Experiment gives the (001) surface of MgO (Fm-3m) a surface energy of 1.2 J/m² ((001) face, extrapolated to 0 K, cleavage or contact angle). Within PBE, the (001) rock-salt magnesium oxide surface (slab thickness = 10.4 Å) (remark: doubtful: it includes the strain energy of another functional's geometry) is found to have a specific surface energy of 0.8 J/m2.